Computed values

formula  system  method  remark  energy relative to the bulk rutile (P42/mnm) phase and free HF at 0 K [meV per cation]
a free-standing (001) film of 10 cation layers cut from rutile (P42/mnm) TiO2  2×2 cell, with 8 HF taken up on each face per 84 Å² cell  PBEsol on r²SCAN+rVV10 geometries  not checked against measurements; these methods wrongly put other TiO2 phases below rutile  -266.4